Simulation summary

crystal, symmetry, system, method, remark, total spin moment per cell [μB]
CrZrB, No. 129, "neutral Zr monovacancy, 24-atom cell", DFT-HSE06, doubtful, 1.832